DFT results

Calculations on RbCuMn$_3$Te$_4$ (#44) with r2SCAN+rVV10 (remark: the magnetic order is undecided) yield a magnetization M of 0.00 μB per atom.

With r2SCANh, we obtain for Fr$_2$AgBi (#63) a magnetization M of 0.00 μB per atom.

With r2SCAN, we obtain for RbLiCaTe$_2$ (#119) a magnetization M of 0.00 μB per atom.

With PBE, we obtain for LiScPdSn (#216) a magnetization M of 0.00 μB per atom.

With r2SCAN+rVV10, we obtain for Tl$_2$AgTaS$_4$ (#15) a magnetization M of 0.00 μB per atom.

With r2SCAN+U, we obtain for CuMnVO4 (Imma) a magnetization M of 0.71 μB per atom.

With PBE, we obtain for Ni$_7$Zn$_2$Te (#129) a magnetization M of 0.16 μB per atom.

With PBE, we obtain for CeB$_4$ (#127) a magnetization M of 0.00 μB per atom.